{"compound": "H-terminated Si(110) (apart from the reaction site)", "system": "loss peak (mostly the Si-H stretch of SiH bonded to Ge and two Si) in the infrared difference spectrum (after less before, reacting groups only, field normal to the surface, 20 cm-1 line width) of the step SiHCl3(g) → SiHCl2* + Cl* (at two bonded surface atoms (bare Ge and bare Ge)), cell area 1.3 nm²", "method": "r2SCAN+rVV10", "remark": "not checked against measurements; the product may have lower forms", "infrared intensity lost (per cell, as that of one line of the same height) [km/mol]": 11}
{"compound": "α-Al2O3(0001) (hydroxylated, bridging OH: 15.3 nm⁻²)", "system": "loss peak (mostly the O-H stretch of weakly hydrogen-bonded OH bonded to two Al and Hf) in the infrared difference spectrum (after less before, reacting groups only, field normal to the surface, 20 cm-1 line width) of the step O-H* + (O)2HfCl2* → (O)3HfCl* + HCl (earlier: HfCl4 binds at O-H and loses Cl as HCl, then the grafted group loses Cl as HCl to another O-H), cell area 1.4 nm²", "method": "r2SCAN+rVV10", "remark": "not checked against measurements; the product may have lower forms", "infrared intensity lost (per cell, as that of one line of the same height) [km/mol]": 44}
{"compound": "OH-terminated α-cristobalite SiO2(101) with 4.9 single Si-OH groups per nm²", "system": "loss peak (mostly the O-H stretch of weakly hydrogen-bonded OH bonded to Si) in the infrared difference spectrum (after less before, reacting groups only, field normal to the surface, 20 cm-1 line width) of the step O-HfCl3* + NH3 → O-HfCl2(NH2)* + HCl (earlier: HfCl4 binds at O-H and loses Cl as HCl), cell area 1.6 nm²", "method": "r2SCAN+rVV10", "remark": "not checked against measurements; the product may have lower forms", "infrared intensity lost (per cell, as that of one line of the same height) [km/mol]": 2.7}
{"compound": "Ru(0001) with no preadsorbed species", "system": "loss peak (mostly the wag of CH2 bonded to C and three Ru) in the infrared difference spectrum (after less before, reacting groups only, field normal to the surface, 20 cm-1 line width) of the step Et* + H* → C2H6 (earlier: C2H6 dissociates at a bond to H), cell area 1.0 nm²", "method": "r2SCAN+rVV10", "remark": "not checked against measurements; the product may have lower forms", "infrared intensity lost (per cell, as that of one line of the same height) [km/mol]": 1.9}
{"compound": "β-Si3N4(0001) functionalized with NH2 at 6.0/nm² and NH at 6.0/nm²", "system": "loss peak (mostly the N-H stretch of hydrogen-bonded NH2 bonded to Hf and Si; the higher in wavenumber of 2 such) in the infrared difference spectrum (after less before, reacting groups only, field normal to the surface, 20 cm-1 line width) of the step N-HfCl2(NH2)* + NH3 → N-HfCl(NH2)2* + HCl (earlier: HfCl4 binds at N-H and loses Cl as HCl, then NH3 replaces the grafted group's Cl with NH2, releasing HCl), cell area 1.5 nm²", "method": "r2SCAN+rVV10", "remark": "not checked against measurements; the product may have lower forms", "infrared intensity lost (per cell, as that of one line of the same height) [km/mol]": 46}
{"compound": "AlN(10-10), with one NH2 on each top Al and one H on each top N", "system": "loss peak (mostly the N-H stretch of weakly hydrogen-bonded NH bonded to three Al) in the infrared difference spectrum (after less before, reacting groups only, field normal to the surface, 20 cm-1 line width) of the step N-H* + MoO2Cl2 → N-MoO2Cl* + HCl, 0.9 nm² cell", "method": "r2SCAN+rVV10", "remark": "not checked against measurements; the product may have lower forms", "infrared intensity lost (per cell, as that of one line of the same height) [km/mol]": 16}
{"compound": "hydroxylated h-La2O3(0001) slab carrying 10.0 OH groups per nm²", "system": "loss peak (mostly the O-H stretch of weakly hydrogen-bonded OH bonded to three La) in the infrared difference spectrum (after less before, reacting groups only, field normal to the surface, 20 cm-1 line width) of the step O-H* + HfCl4 → O-HfCl3* + HCl, cell area 1.2 nm²", "method": "r2SCAN+rVV10", "remark": "not checked against measurements; one of several forms of this termination; the product may have lower forms", "infrared intensity lost (per cell, as that of one line of the same height) [km/mol]": 6.1}
{"compound": "OH-terminated amorphous HfO2 (6.7 OH nm⁻²)", "system": "loss peak (mostly the O-H stretch of hydrogen-bonded OH bonded to two Hf) in the infrared difference spectrum (after less before, reacting groups only, field normal to the surface, 20 cm-1 line width) of the step O-H* + MoO2Cl2 → O-MoO2Cl* + HCl, cell area 1.2 nm²", "method": "r2SCAN+rVV10", "remark": "not checked against measurements; one small patch, and a learned potential made the glass; the product may have lower forms", "infrared intensity lost (per cell, as that of one line of the same height) [km/mol]": 9.8}
{"compound": "NH2/H-terminated GaN(10-10) (one NH2 on each surface Ga, one H on each surface N)", "system": "loss peak (mostly the scissor of NH2 bonded to Ga) in the infrared difference spectrum (after less before, reacting groups only, field normal to the surface, 20 cm-1 line width) of the step N-H* + SiMe3(NMe2) → N-SiMe3* + HNMe2, cell area 1.0 nm²", "method": "r2SCAN+rVV10", "remark": "not checked against measurements; the product may have lower forms", "infrared intensity lost (per cell, as that of one line of the same height) [km/mol]": 17}
{"compound": "otherwise clean Si0.25Ge0.75(001)-2×1", "system": "loss peak (mostly the Si-H stretch of SiH bonded to two Ge and Si) in the infrared difference spectrum (after less before, reacting groups only, field normal to the surface, 20 cm-1 line width) of the step H* + H* → H2(g) (at the two atoms of one dimer (Si-H and Si-H)), cell area 2.5 nm²", "method": "r2SCAN+rVV10", "remark": "not checked against measurements; the product may have lower forms", "infrared intensity lost (per cell, as that of one line of the same height) [km/mol]": 27}